MS0 run on D019 Mg₃Y finished: density of states within about 0.2 eV of the Fermi level = 0.753 states/eV per atom
DFT (r2SCAN) run on LiK2AlCl6 in Fm-3m (remark: doubtful) finished: hole mass (harmonic mean over directions) = 1.271 m_e